Simulation summary

Crystal  Space group  Functional  net magnetization [Bohr magnetons per atom]
NaEuP4O12  P21/c  DFT-r2SCAN  0.33
InAl$_{2}$Cl$_{8}$  No. 12  r2SCAN+rVV10  0.00
CrThS3  Pnma  DFT-r2SCAN  0.00
CoRh$_{2}$Zn  No. 225  DFT-r2SCAN  0.96
CoRh$_{2}$Ir$_{2}$  No. 71  DFT-r2SCAN  0.00
SrAg$_{2}$NiF$_{6}$  No. 14  r2SCAN+U  0.20
EuNa2P4O12  P4/nbm  DFT-r2SCAN  0.37
La$_{2}$ZnSe  No. 63  r2SCAN+rVV10  0.00
Na$_{2}$PaPuSe$_{4}$  No. 10  r2SCAN+rVV10  0.88
CdPa4O10  I4/m  DFT-r2SCAN  0.13
LaCo$_{2}$In$_{9}$  No. 191  DFT-r2SCAN  0.00
CaCu$_{3}$Mn$_{3}$RuO$_{12}$  No. 148  r2SCAN+U  0.48